First-principles data

At the DFT-r2SCAN level, an iron substitutional on molybdenum (Fe_{Mo}) (next to 6 Al and 8 Mo) in Al3Mo4 (I4/mmm) (1 out of 20) shows a mean density of states in a window of roughly ±0.4 eV centred on EF of 0.529 states/eV per atom. At the TM level, In2RhIr (P4/mmm) shows a mean density of states in a window of roughly ±0.4 eV centred on EF of 0.439 states/eV per atom.